Compound; Case; Functional; Remark; Hydrogen binding energy with respect to interstitial H 5.5 Å into amorphous InGa3Zn2O8 (positive = bound), Fermi level at the valence-band maximum of amorphous InGa3Zn2O8 [eV]; H binding energy relative to interstitial H 5.5 Å into a-InGa3Zn2O8, positive if bound, EF at midgap of a-InGa3Zn2O8 [eV]; Energy to release H to an interstitial site 5.5 Å into amorphous InGa3Zn2O8, Fermi level at the CBM of amorphous InGa3Zn2O8 [eV]
Ge replacing Ga, plus added H, near the interface of an amorphous Al2O3 layer on amorphous InGa3Zn2O8; 2.1 Å into the a-InGa3Zn2O8 from interface 1; DFT-HSE06; "one site in one model; includes a wider rearrangement of the stack; not checked against measurements"; -0.18; -0.18; -0.18